When tetrakis(dimethylamido)hafnium adsorbed on a full inhibitor layer of butylsilane (bound by SiH3(nBu) → SiC4H10* + H2; 6.3 per nm²), less one molecule per cell, on bare Ru(0001) (1.57 nm² cell) is calculated with r2SCAN+rVV10 (remark: the reference layer relaxed to a lower form), the d_min(Hf_molecule–H_inhibitor) is 2.98 Å, the precursor Hf height relative to the top of the undisturbed layer (highest heavy atom) is 3.5 Å and the Bader charge of the adsorbate is 0.02 e. When the reaction Hf(NMe2)4 → C8H23HfN4* + H* (by C-H scission; Hf(NMe2)4 = tetrakis(dimethylamido)hafnium) at a full inhibitor layer of acetylacetone (enol) (bound by Hacac → C5H7O2* + H*; 2.6 per nm²) on bare C54-TiSi2(001) (1.57 nm² cell, gas at 10 Pa) is calculated with transition-state theory on r2SCAN+rVV10 (remark: not checked against measurements; other bonds change too; the slab has a lower form; with estimated vibrations), the log10 of the back-reaction rate constant in s⁻¹ at 250 °C is -1.1. We ran transition-state theory on r2SCAN+rVV10 on the reaction Ru(dmbd)(CO)2* + H2 → Ru(dmbd)(CO)2(H2) (which leaves the surface) on amorphous HfO2 (6.7 OH/nm²) after the reaction Ru(dmbd)(CO)3 → Ru(dmbd)(CO)2* + CO (surface cell area 1.19 nm², p = 10 Pa) (remark: not checked against measurements; one patch of a glass that a learned potential made; the precursor's own reaction is doubtful) and found that its log10(net TOF / s⁻¹) at 150 °C, without competing reactions is -4.2, its log10(net TOF / s⁻¹) at 250 °C, without competing reactions is -2.6, its log10(net TOF / s⁻¹) at 350 °C, without competing reactions is -1.5 and its log10(net TOF / s⁻¹) at 450 °C, without competing reactions is -0.7. When the reaction Mo(CO)3(cht·H)* + H2 → Mo(CO)2(cht·H)(H2)* + CO on methylated amorphous SiO2 (a model of SiOCH), with 2.8 Si-CH3 and 1.4 OH per nm², carrying the product of O-H* + Mo(cht)(CO)3 → O-Mo(CO)3(cht·H)* (1.45 nm² cell, gas at 10 Pa) is calculated with transition-state theory on HSE06-D3(BJ)//r2SCAN+rVV10 (remark: not checked against measurements; an unconfirmed saddle; one patch of a glass that a learned potential made; the ligand could probably leave far faster unaided; the precursor's own reaction is doubtful; the slab may have a lower form; with estimated vibrations), the common logarithm of the forward reaction rate coefficient (per second, from the adsorbed state) at 250 °C is 1.5. We ran transition-state theory on r2SCAN+rVV10 on the reaction Si-H* + MoCl5 → Si-Cl* + MoHCl4 at a full inhibitor layer of butanethiol (bound by BuSH + NH2* → C4H9S* + NH3; 3.4 per nm²) on Si(100)(2×1) saturated with one NH2/H pair per dimer (all NH2 on one side of the row) (surface cell area 1.18 nm², p = 10 Pa) (remark: not checked against measurements; from a constrained structure, not a true saddle; the true top may be higher; with estimated vibrations) and found that its log10(net TOF / s⁻¹) at 250 °C, without competing reactions is -2.5, its log10(net TOF / s⁻¹) at 400 °C, without competing reactions is -2.4 and its log10(net TOF / s⁻¹) at 550 °C, without competing reactions is -2.3. We ran transition-state theory on rev-vdW-DF2//r2SCAN+rVV10 on the reaction [C6H6N]* + SiH2(NEt2)2 → NEt2* + [C6H6N]SiH2(NEt2) (SiH2(NEt2)2 = bis(diethylamino)silane) at a full inhibitor layer of aniline (bound by aniline → C6H6N* + ½ H2; 5.4 per nm²) on Cu (111), bare (surface cell area 1.48 nm², p = 10 Pa) (remark: not checked against measurements; a higher saddle may lie on the way; a surface atom is drawn up, over an unknown barrier; an unconfirmed saddle; the separated products may be too high; the top may be a constrained point on the way into the layer; with estimated vibrations) and found that its log10(net TOF / s⁻¹) at 150 °C, without competing reactions is -27.5, its log10(net TOF / s⁻¹) at 250 °C, without competing reactions is -22.8 and its log10(net TOF / s⁻¹) at 350 °C, without competing reactions is -19.5. When bis(acetylacetonato)dioxomolybdenum adsorbed on a full inhibitor layer of acetylacetone (enol) (bound by Hacac → C5H7O2* + ½ H2; 2.7 per nm²), less one molecule per cell, on W (110), bare (1.48 nm² surface unit cell) is calculated with r2SCAN+rVV10 (remark: not checked against measurements), the E_ads of the molecule (negative = bound) is -4.82 eV. When bis(ethylcyclopentadienyl)ruthenium adsorbed on a full inhibitor layer of p-toluidine (bound by toluidine → C7H8N* + ½ H2; 5.6 per nm²) on pristine TiN(100) (surface cell area 1.78 nm², p = 10 Pa) is calculated with transition-state theory on r2SCAN+rVV10 (remark: not checked against measurements; with estimated vibrations), the log10 of the fractional coverage of physisorbed or chemisorbed intact molecules in equilibrium with the gas at 250 °C, not counting reactions is -9.7. When dicarbonyl(methylcyclopentadienyl)(nitrosyl)molybdenum adsorbed on amorphous WO3 with 4.1 OH/nm² (model of the native oxide on W) (1.46 nm² surface unit cell) is calculated with HSE06-D3(BJ)//r2SCAN+rVV10 (remark: not checked against measurements; one patch of a glass that a learned potential made), the E_ads of the molecule (negative = bound) is -0.75 eV. When MoCl5 adsorbed on a full inhibitor layer of phenol (bound by phenol → C6H5O* + H*; 1.7 per nm²) on amorphous Si3N4 surface with 4.3 NH2 nm⁻² and 4.3 NH nm⁻² (surface cell area 1.16 nm², p = 10 Pa) is calculated with transition-state theory on HSE06-D3(BJ)//r2SCAN+rVV10 (remark: not checked against measurements; one patch of a glass that a learned potential made; the slab has a lower form; with estimated vibrations), the log10 of the fractional coverage of physisorbed or chemisorbed intact molecules in equilibrium with the gas at 400 °C, not counting reactions is -2.3. When the reaction Ru(acac)3 → C15H20O6Ru* + H* (by C-H scission, on the surface's metal atoms; Ru(acac)3 = tris(acetylacetonato)ruthenium) on distorted cubic TaN(100), bare (surface cell area 1.54 nm², p = 10 Pa) is calculated with transition-state theory on optB88-vdW//r2SCAN+rVV10 (remark: r2SCAN+rVV10 missed its lab check on sticking probabilities; crowded by its periodic images; its electronic state is in doubt; the adsorbed molecule has a nearly broken bond; the ideal slab's distortion is peculiar to this cell; with estimated vibrations), the common logarithm of the forward reaction rate coefficient (per second, from the adsorbed state) at 250 °C is 6.5. When MoCl5 adsorbed on a full inhibitor layer of (dimethylamino)trimethylsilane (bound by SiMe3(NMe2) → SiC3H9* + C2H6N*; 1.1 per nm²) on Mo(110), with half a layer of O in threefold hollows (2×1) (1.82 nm² cell) is calculated with optB88-vdW//r2SCAN+rVV10 (remark: not checked against measurements), the E_ads of the molecule (negative = bound) is -2.52 eV. When the reaction Si-H* + PH2(tBu) → Si-PH(tBu)* + H2 (PH2(tBu) = (tert-butyl)phosphine) on (2×1)-reconstructed Si0.5Ge0.5(100) with each dimer atom capped by one H (1.22 nm² surface unit cell) is calculated with rev-vdW-DF2//r2SCAN+rVV10 (remark: not checked against measurements; one random arrangement of the alloy; the gaseous product is hardly bound there), the ΔE_rxn (separated reactants → adsorbed products) is -0.07 eV. When tricarbonyl(2,3-dimethylbutadiene)ruthenium adsorbed on adsorbate-free amorphous Al2O3 (1.11 nm² surface unit cell) is calculated with HSE06-D3(BJ)//r2SCAN+rVV10 (remark: not checked against measurements; one patch of a glass that a learned potential made), the E_ads of the molecule (negative = bound) is -1.25 eV. When the reaction C4H9S* → C4H8 + SH* at a full inhibitor layer of butanethiol (bound by BuSH + OH* → C4H9S* + H2O; 5.7 per nm²) on model of the native oxide film on cobalt, wurtzite CoO(0001) with bridging OH at a surface density of 5.7 nm⁻² (1.40 nm² surface unit cell) is calculated with transition-state theory on HSE06-D3(BJ)//r2SCAN+rVV10 (remark: r2SCAN+rVV10 missed its lab check on layers' densities and losses; a lower path may exist; a structure isn't fully relaxed), the log10(net TOF / s⁻¹) at 150 °C, without competing reactions is -15.0, the log10(net TOF / s⁻¹) at 250 °C, without competing reactions is -9.6, the log10(net TOF / s⁻¹) at 350 °C, without competing reactions is -5.8 and the log10(net TOF / s⁻¹) at 450 °C, without competing reactions is -3.1. We ran transition-state theory on optB88-vdW//r2SCAN+rVV10 on the reaction Ru(EtCp)2 → C14H17Ru* + H* (by C-H scission, and then H2O leaves to the gas; Ru(EtCp)2 = bis(ethylcyclopentadienyl)ruthenium) at a full inhibitor layer of 3-hexyne (bound by hexyne + H* → C6H11*; 2.7 per nm²), less one molecule per cell, on amorphous MoO3 with 4.1 OH per nm² (a model of molybdenum's native oxide) (1.46 nm² cell, gas at 10 Pa) (remark: not checked against measurements; one patch of a glass that a learned potential made; with estimated vibrations) and found that its Arrhenius activation energy for desorption of the gaseous product at 250 °C is 0.79 eV and its log10 of the rate coefficient for desorption of the gaseous product in s⁻¹ at 250 °C is 5.1. When MoCl5 adsorbed on a full inhibitor layer of butanethiol (bound by BuSH + OH* → C4H9S* + H2O; 5.8 per nm²) on hydroxylated hexagonal La2O3(0001), with 10.0 OH per nm² (1.20 nm² cell) is calculated with optB88-vdW//r2SCAN+rVV10 (remark: not checked against measurements; the slab has a lower form; the surface has many forms, and lower ones may exist), the E_ads of the molecule (negative = bound) is -0.66 eV. When H2 adsorbed on Cu2O(100) with 5.6 bridging OH per nm² (a model of copper's native oxide), carrying the product of O-H* + CoCp2 → O-Co(C5H5)* + CpH (1.43 nm² cell) is calculated with transition-state theory on rev-vdW-DF2//r2SCAN+rVV10 (remark: not checked against measurements; a bond of the adsorbed molecule is much longer than in the gas; the precursor's own reaction is doubtful), the decadic logarithm of the molecular desorption rate constant in s⁻¹ at 150 °C is 12.9. When the reaction Ru(tmm)(CO)3 → Ru(tmm)(CO)2* + CO (Ru(tmm)(CO)3 = tricarbonyl(trimethylenemethane)ruthenium) on GaN(0001) with 3/4 ML OH and 1/4 ML H2O on the top-layer Ga atoms (1.05 nm² surface unit cell) is calculated with HSE06-D3(BJ)//r2SCAN+rVV10 (remark: r2SCAN+rVV10 missed its lab check on barriers; the polar slab has an unscreened field; the slab has a lower form), the activation barrier from the adsorbed state is 1.72 eV and the ΔE_TS (vs. separated reactants) is 1.18 eV.